First-principles data

formula  space group  functional  result  measured
As1 Sb1 Te3  R3m  HSE06+D3  computed smallest direct gap 0.25 eV; D_calc 6.89 g/cm^3; decomposition energy ΔE_d (compound minus competing phases) 12 meV atom⁻¹  -
CuHg2BSe4  I-4  HSE06  computed smallest direct gap 0.72 eV  -
Ce1 O3 Sr1  Pnma  HSE06  computed smallest direct gap 4.22 eV  -
Sr2Sb2O7 weberite  -  HSE06  computed smallest direct gap 3.67 eV; computed electronic band gap E_g with SOC included 3.34 eV  band gap 4.0 eV (weberite)